Q: What does MACE-MPA-0+D3(BJ) (machine-learned potential) give for MgCaP₂TeSe₅ (No. 1)?
A: The energy of formation is -0.71 eV/atom.

Q: What does HISS give for the (100) surface of GaAl4P2As3 (I-4m2) (4.0 Å film)?
A: The calculated smallest direct gap is 3.096 eV.

Q: What does HISS give for a (010) slab of Hg₂MgTe₃ (No. 9) (20.6 Å thick film)?
A: The calculated band gap is 1.63 eV.

Task: estimate the MACE-MPA-0 (machine-learned potential) result for Sc2In3AlN6 (P31m).
Answer: shear modulus (Hill average) 51.35 GPa, Young's modulus (Hill average) 135.2 GPa, elastic constant C11 194.2 GPa, elastic constant C12 102.2 GPa, elastic constant C13 77.68 GPa and elastic constant C33 199.8 GPa

Task: estimate the r2SCAN+rVV10 result for Y substituting for Ta (site 2 of 2) in 4Hb-TaSe2 (P63/mmc) (1 in 12).
Answer: lattice constant a 3.520 Å, lattice constant c 25.23 Å, mean distance from the doped site to its 6 nearest neighbours 2.786 Å and change in volume per atom 2.755 %

Task: estimate the DFT (PBEsol) result for a neutral Se vacancy (next to 1 Mo and 2 Nb) in a sheet of NbMo2Se6 (27-atom cell).
Answer: density of states within about 0.4 eV of the Fermi level 0.494 states/eV per atom, net spin moment of the cell 0.000 μB and largest spin moment on one atom 0.000 μB

Task: estimate the PBEsol+SOC result for the (001) surface of MnTiF6 (Fm-3m) (7.9 Å film) (remark: doubtful: it includes the strain energy of another functional's geometry).
Answer: surface energy 0.24 J/m2

Task: estimate the PET-OMAD-S (machine-learned potential) result for Cu₂CaSi (No. 166).
Answer: energy of formation -0.34 eV/atom

Task: estimate the r2SCAN-L result for Ge₅Si (No. 11).
Answer: hole mass (harmonic mean over directions) 0.083 m_e

Task: estimate the SCAN+rVV10 result for the (010) surface of Ag2CuAl2 (Imm2) (5.6 Å film).
Answer: density of states within about 0.2 eV of the Fermi level 0.423 states/eV per atom

Q: What does r2SCAN meta-GGA give for CaLa2P (R-3m)?
A: The lattice constant a is 4.125 Å, the lattice constant c is 30.73 Å, the density is 3.839 g/cm³, the mean distance to the nearest neighbour is 3.209 Å and the shortest distance between two atoms is 2.904 Å.

Task: estimate the DFT (PBEsol) result for Ti4SnN2O (P-6m2).
Answer: elastic constant C33 338.6 GPa, elastic constant C44 101.5 GPa, Poisson's ratio (Hill average) 0.270, longitudinal speed of sound in a polycrystal 7.289 km/s, transverse speed of sound in a polycrystal 4.094 km/s and elastic Debye temperature 596.3 K

Task: estimate the r2SCAN meta-GGA result for RhIr₃Cr₁₂ (No. 202).
Answer: density 11.12 g/cm³, mean distance to the nearest neighbour 2.363 Å, lattice constant a 9.201 Å, mean distance from Ir to its 12 nearest neighbours 2.573 Å and mean distance from Rh to its 12 nearest neighbours 2.568 Å

Q: What does MACE-MPA-0 (machine-learned potential) give for TiNb2Ru6Al3 (Immm)?
A: The energy of formation is -0.70 eV/atom.

Task: estimate the DFT (PBEsol) result for a (110) slab of In₅NiPd₄ (No. 123) (4.5 Å thick film).
Answer: density of states within about 0.2 eV of the Fermi level 0.518 states/eV per atom

Task: estimate the r2SCAN meta-GGA result for Os₆TiTa₂Mg₃ (No. 65).
Answer: density 14.75 g/cm³, mean distance to the nearest neighbour 2.683 Å, lattice constant a 4.432 Å, lattice constant b 13.29 Å, lattice constant c 6.212 Å and mean distance from Ta to its 8 nearest neighbours 2.683 Å

Q: What does DFT (PBEsol) give for RuBi2 (Pnnm)?
A: The bulk modulus is 106 GPa.

Task: estimate the r2SCAN meta-GGA result for a (101̄1) slab of PtRu₆ (No. 166) (9.3 Å thick film).
Answer: density of states within about 0.2 eV of the Fermi level 1.345 states/eV per atom

Task: estimate the rVV10 result for a sheet of SnBiSbTe4 (P2/m) (1 layer).
Answer: ionization energy 5.20 eV

Q: What does r2SCAN+SOC give for a neutral Mo-on-Nb antisite defect (Mo_Nb) in Mo₆WNb (No. 123) (calculated in a cell of 32 atoms)?
A: The density of states within about 0.4 eV of the Fermi level is 0.498 states/eV per atom.

Q: What does B3LYP give for GaAuS₂ (No. 9)?
A: The calculated widest gap near the Fermi level is 2.701 eV and the calculated gap between filled and empty levels is 2.701 eV.

Q: What does DFT (PBEsol) give for In₂Au₅Ag (No. 5)?
A: The energy of formation is -0.13 eV/atom.

Task: estimate the HSE06 hybrid DFT result for LaScHfPt2 (F222).
Answer: bulk modulus 113 GPa

Task: estimate the HSE12 result for a slab cut parallel to the (001) plane of AgBS₂ (≈9-Å-thick layer with the outermost S substituted by Se, indices in the ordered crystal's lattice basis).
Answer: electron affinity 3.78 eV

Task: estimate the HISS+SOC result for a neutral Te-on-Se antisite defect (Te_Se) (site 6 of 7) in ordered W₀.₇₅Mo₀.₂₅Se₁.₇₅Te₀.₂₅ (No. 6) (calculated in a cell of 24 atoms).
Answer: calculated widest gap near the Fermi level 1.244 eV and calculated gap between filled and empty levels 1.244 eV

Task: estimate the r2SCAN meta-GGA result for Ni₇Co₅Fe₄ (No. 10).
Answer: lattice constant a 5.035 Å, lattice constant b 4.987 Å and lattice constant c 6.940 Å

Q: What does SevenNet-0 (machine-learned potential) give for neutral interstitial Sb (Sbᵢ) in BiPd₄La₂Sb₃ (No. 115) (30-atom host supercell, chemical potentials taken from the elemental phases) (remark: doubtful)?
A: The defect formation energy is 1.11 eV.

Task: estimate the optB86b-vdW result for a neutral Si-site vacancy (V_Si) (site 8 of 11) in Ge₄Si₁₁C (No. 6) (calculated in a cell of 32 atoms).
Answer: density of states within about 0.4 eV of the Fermi level 0.153 states/eV per atom

Q: What does HSE06 hybrid DFT give for a (100) slab of CoFe₅Mn₂ (No. 107) (3.9 Å thick film)?
A: The calculated band gap is 0.00 eV.

Task: estimate the AM05 result for SnLiRbBr₅Cl (No. 1).
Answer: energy of mixing from RbLiSnCl6 and RbLiSnBr6 in the P312 structure -0.672 meV/atom

Q: What does HSEsol give for a (110) slab of Ir₈Mg (No. 139) (11.5 Å thick film)?
A: The calculated band gap is 0.00 eV.

Task: estimate the DFT (PBEsol) result for ordered BeHg₀.₅Zn₀.₅Se₀.₅Te₁.₅ (No. 25).
Answer: hole mass (harmonic mean over directions) 0.216 m_e, shear modulus (Hill average) 27.07 GPa, Young's modulus (Hill average) 69.85 GPa, highest zone-centre vibration of the computed cell 473.9 cm⁻¹, energy of mixing from Hg3ZnSeTe3 and Be3ZnSeTe3 in the Pmm2 structure 24.58 meV/atom and Poisson's ratio (Hill average) 0.290